Computed values

DD-PBE0 on HSE06 geometries gives a complex of a H interstitial defect and a Si antisite on the Hf site in zircon-type hafnium orthosilicate (charge 0, spin 1/2, about C1 symmetry) (remark: this charge is never the stable one) a net spin on all the H atoms of 0.10 electrons, a net spin on all the Hf atoms of 0.00 electrons, a net spin on all the O atoms of 0.32 electrons and a net spin on all the Si atoms of 0.57 electrons.